Simulation summary

With GGA-PBEsol, we obtain for Sc2Zr3N4 (P-3m1) (remark: doubtful: the average over energy may be far from the value at the Fermi level itself, and can even change the other way) a DOS near EF (about ±0.2 eV) of 0.408 states/eV per atom.